HSE predicts that a (110) film of Ta5W4Ru (about 9 Å thick) has a computed E_gap of 0.00 eV.
GAM gives the cubic copper germanide(311) surface (Pm-3m, #221) (5.5 Å thick) a DOS within ~0.2 eV of E_F of 0.323 states/eV per atom.